First-principles data

O3(ads) on Ru(0001) at a preadsorbed DMBD coverage of 1.3 nm⁻² (1.59 nm² cell, dmbd: 2,3-dimethylbutadiene) was studied in optB88-vdW//rev-vdW-DF2 (remark: the same calculation in rev-vdW-DF2 missed its lab check on clean surfaces; includes a transfer of charge that depends on the cell, and is probably overstated; an adsorbed state may be short-lived; only a state on top of the layer, and a chemisorbed one may have been missed; it may split as it lands), where its E_ads (negative if bound) equals -0.88 eV.
CH3CH(CH3)OH adsorbed on Mo(110) precovered with 1.1 PhMe per nm² (1.75 nm² surface supercell) was studied in r2SCAN+rVV10//rev-vdW-DF2 (remark: the same calculation in rev-vdW-DF2 missed its lab check on clean surfaces), where its E_ads (negative if bound) equals -1.02 eV.